Calculated properties

Formula & Symmetry & System & Method & Remark & Effective mass of electrons [m_e] \\
\hline
Na2CaCl4 & Cmmm & - & PBEsol & - & 0.42 \\
MgCd2ZnSe4 & P3m1 & - & LDA & - & 0.08 \\
monoclinic ordered In$_{0.75}$Ga$_{0.25}$Se$_{0.75}$S$_{0.25}$ & Cm & - & r2SCAN+D3(BJ) & - & 0.14 \\
monoclinic Rb$_2$LaBiTeS$_3$ & Pm & - & HSE06 & doubtful & 0.33 \\
trigonal HgCd$_2$Zn$_3$Te$_6$ & P3m1 & - & HISS+SOC & - & 0.10 \\
SrPbHf2S6 & Imm2 & - & PBEsol & doubtful & 0.37 \\
cubic Na$_2$ZrBr$_6$ & Fm$\bar{3}$m & - & r2SCAN+D3(BJ) & doubtful & 1.28 \\
tetragonal CeSnO$_4$ & P4/mmm & (1+1) SL & LAK & - & 0.33 \\
rhombohedral Cs$_2$KInCl$_6$ & R$\bar{3}$ & - & r²SCAN & - & 0.60 \\
orthorhombic KCaClBr$_2$ & Cmcm & - & HSE06 & - & 0.37 \\
cubic KNaCaSn & F$\bar{4}$3m & - & r²SCAN & - & 0.28 \\
tetragonal MgCuAgHfTe$_4$ & I$\bar{4}$ & - & optB88-vdW & - & 0.69 \\